Calculated properties

4H-barium ruthenate (P6_3/mmc), +3% (0001) biaxial strain; CHGNet 0.3.0 (machine-learned potential); E_strained − E_unstrained: 9.749 meV per atom; mean in-plane stress σ∥ (positive = tensile): 3.612 GPa
wurtzite indium(III) antimonide; PBE; bulk modulus B: 36 GPa [measured: InSb (F-43m): bulk modulus = 46.2 GPa]
NiBN2 (P-6m2); LDA (remark: doubtful); Fermi velocity averaged over the Fermi surface: 3.625 10⁵ m/s
HgSiNBi (P3m1); PBE; Debye temperature ΘD from the average sound velocity: 159.6 K
tetragonal Sr2CuO4 (I4/mmm), +1.5% strain applied along the [001] axis; LDA; average strain perpendicular to the loading direction: -0.350 %
monoclinic CoVAsO6 (Cc); r2SCAN+rVV10; net magnetization: 0.3 Bohr magnetons per atom
orthorhombic Cd2SbTaAs4 (Pmm2); optB86b-vdW; formation energy from the elements: 0.1 eV per atom
WMoO6, sheet, +2.4% uniaxial strain along a shortest lattice vector; PBEsol (remark: doubtful); ionisation energy: 8.0 eV
rhombohedral Ta2SSe3 (R3m); PET-OMAD-S (machine-learned potential) (remark: doubtful: it includes the strain energy of another functional's geometry); energy per atom referenced to the Pm atomic arrangement: -1.113 meV per atom
monoclinic AuAlSb4O12 (P2/m), -0.8% (010) biaxial strain; AM05 (remark: doubtful); electronic DOS in a window of about ±0.4 eV centered on the Fermi energy: 0.097 states/eV per atom
hexagonal ThZn2 (P6/mmm), [1-100], [11-20] shear strain component = +2.4%; LAK; electronic DOS in a window of about ±0.2 eV centered on the Fermi energy: 1.017 states/eV per atom
trigonal GeSi2 (P-3m1), +2.4% strain applied along the [1-100] axis; rSCAN; average electron effective mass: 0.29 m0
cubic In4SbP3 (P-43m), +1.5% (001) biaxial strain; r2SCAN; atomic volume: 28 Å³ per atom
TaNbS4, sheet; revPBE; electronic DOS in a window of about ±0.2 eV centered on the Fermi energy: 0.752 states/eV per atom
monoclinic HgZnGaSb2 (P2/m), at p = 4 GPa; PBE+D3(BJ); atomic volume: 23 Å³ per atom
Hf2NbC3 (P-3m1); PBE; atomic volume: 12 Å³ per atom